DFT results

| formula | space group | theory | result |
|---|---|---|---|
| HfTi2 | Cmcm | DFT-r2SCAN | ε_1 at 633 nm -1.0; imaginary part of the dielectric function at 633 nm 30 |
| La2ScGa | P21/m | DFT-r2SCAN | average partial charge on lanthanum by Bader partitioning 0.59 e; average partial charge on scandium by Bader partitioning 0.76 e; average partial charge on gallium by Bader partitioning -1.94 e |
| Rh5ZnGa4 | P4/mmm | DFT-r2SCAN | plasma frequency ω_p 4.68 eV; RMS Fermi velocity 7.61 ×10⁵ m/s; product of electrical resistivity ρ and carrier mean free path λ 20.2 ×10⁻¹⁶ Ω m²; smallest principal plasma frequency 4.29 eV; max. plasma freq. 4.86 eV; resistivity–mean free path product along the best axis 18.9 ×10⁻¹⁶ Ω m² |
| MnCoB | Pnma | DFT-r2SCAN | log-log slope of magnetic moment versus volume 0.80; incompressibility K 205 GPa |
| La5Ru2Pd | I4/mcm | DFT-r2SCAN | La 5d partial density of states at the Fermi level per eV per La atom 0.71; La 4f partial density of states at the Fermi level per eV per La atom 0.068; Ru 4d partial density of states at the Fermi level per eV per Ru atom 0.25; Pd 4d partial density of states at the Fermi level per eV per Pd atom 0.10 |
| KNaAsSe3 | Cmcm | r2SCAN+rVV10 | absorption cross section per unit volume of a small sphere in water from 400 to 700 nm 7.5 μm²/μm³; absorption cross section per unit volume of a small sphere in water from 700 to 1350 nm 13 μm²/μm³ |
| Rb3AgF4 | Pmn21 | DFT-r2SCAN | energy above the convex hull 38 meV per atom; atomization energy per atom 3.49 eV per atom; theoretical density 4.44 g/cm³ |
| Mg4As3 | I-43d | DFT-r2SCAN | As 4s partial density of states at the Fermi level per eV per As atom 0.008; As 4p partial density of states at the Fermi level per eV per As atom 1.77 |
| La2MnNi3As4 | P-4m2 | DFT-r2SCAN | La 5d orbital occupancy per atom 2.2; La 4f orbital occupancy per atom 0.2; mean energy of the filled lanthanum 4f states measured from the Fermi level -2.03 eV; Mn 3d orbital occupancy per atom 5.6; mean energy of the filled manganese 3d states measured from the Fermi level -3.19 eV; Ni 3d orbital occupancy per atom 8.9 |
| MnCrSbF6 | C2/c | r2SCAN+U | bulk modulus K 48 GPa |
| CeBiO2Cl2 | P4mm | r2SCAN+U | energy above the convex hull 8 meV per atom; theoretical density 6.60 g/cm³ |
| Na2SrHfS4 | P2/m | r2SCAN shifted to the HSE06 gap | static index of refraction (electronic only) 2.27; high-frequency dielectric constant 5.17; real refractive index (589 nm) 2.43; zero-frequency electronic birefringence Δn(0) 0.171; birefringence value (Δn) at λ = 589 nm 0.227; photon energy hν at the 1 per micron onset of direct absorption 2.51 eV |
| Cr2Ni9Ge | P4/mmm | DFT-r2SCAN | reflectance (λ = 450 nm) 60 %; reflectance (λ = 550 nm) 65 %; reflectance (λ = 633 nm) 67 %; reflectance (λ = 650 nm) 67 % |
| CuPd2O5 | C2/c | DFT-HSE06 | calculated direct band gap 1.63 eV |
| LaYTe2 | R3m | r2SCAN+rVV10 | EFG V_zz (La) -2.05 ×10²¹ V/m²; (V_xx − V_yy)/V_zz at the La site 0.00; unsigned quadrupole coupling constant (QCC) of La 10.2 MHz; highest ν_NQR(La) 2.19 MHz; EFG V_zz (Y) -1.91 ×10²¹ V/m²; (V_xx − V_yy)/V_zz at the Y site 0.00 |
| AcHI2 | R3m | r2SCAN with spin–orbit coupling | valence-band spin splitting 2 meV; conduction-band spin splitting 0.00 meV |
| Ag3Sc3ZrSe8 | R-3m | DFT-r2SCAN | bandgap pressure coefficient α_P -44.7 meV/GPa; calculated ∂E_g/∂(ln V) 2.53 eV; calculated slope of the minimum direct gap vs. ln(V/V_0) 2.27 eV; incompressibility K 56.6 GPa |
| HfRh2Pt | P4/mmm | DFT-r2SCAN | average partial charge on hafnium by Bader partitioning 1.85 e; average partial charge on rhodium by Bader partitioning -0.47 e; average partial charge on platinum by Bader partitioning -0.91 e |
| BaSrAu2Sb2 | P-3m1 | r2SCAN+rVV10 | electronic density of states at the Fermi level N(E_F) 0.031 per eV per atom |
| CaAu2Ga5 | C2/m | DFT-r2SCAN | electronic density of states at the Fermi level N(E_F) 0.34 per eV per atom |
| RbPbSnBr5 | C2/c | r2SCAN+rVV10 | ΔH_f -1.16 eV per atom |
| CsCo2Se3 | Cmcm | r2SCAN+rVV10 | average partial charge on cesium by Bader partitioning 0.81 e; average partial charge on cobalt by Bader partitioning 0.64 e; average partial charge on selenium by Bader partitioning -0.70 e |
| (N2H5)(N5) | P21/c | r2SCAN with spin–orbit coupling | valence-band spin splitting 0.00 meV; valence-band spin-splitting constant 0.00 eV Å; conduction-band spin splitting 0.00 meV; conduction-band spin-splitting coefficient α 0.00 eV Å |
| ZrTa2N | P4/nmm | DFT-r2SCAN | reflectance (λ = 450 nm) 48 %; reflectance (λ = 550 nm) 50 %; reflectance (λ = 633 nm) 59 %; reflectance (λ = 650 nm) 61 % |